crystal & space group & case & theory & vacuum work function [eV] & experiment \\
\hline
MnCoB4 & Pmm2, no. 25 & (110)-oriented surface, 9.4 Å film & DFT-LDA & 5.3 & - \\
rhombohedral Sb & R-3m & (0001) surface, 7.4 Å film & PBE+D3(BJ) & 4.3 & Sb (R-3m): work function = 4.55 eV (polycrystal, preferred literature value) \\
WMo & C2/m & (100) surface, 8.9 Å film & vdW-DF-cx & 4.4 & - \\
TaRuCoAl & P4mm, no. 99 & (110)-oriented surface, 8.8 Å film & DFT (PBE) & 4.6 & - \\